| Compound | Symmetry | Theory | Remark | Energy of mixing from NbLi and TiLi in the Pm-3m structure [meV/atom] |
|---|---|---|---|---|
| TiNb3Li4 | Im-3m | DFT (PBEsol) | doubtful: the cell and its end members may not have kept one structure | -14.08 |
| TiNbLi2 | P4/mmm | DFT (PBEsol) | doubtful: the cell and its end members may not have kept one structure | -16.25 |